Computed values

We ran r2SCAN meta-GGA on interstitial H in Pb2ZrTiO6 (P4mm) and found that its relaxation volume of one H interstitial is 1.3 Å3 and its H-induced change in net cell magnetic moment (one atom added) is 0.00 μB.
When the hydrogen interstitial in monoclinic Ba2Zn2P3 (C2/m, No. 12) is calculated with r2SCAN+rVV10 (remark: in a cell of 28 atoms), the relaxation volume of one H interstitial is 4.1 Å3.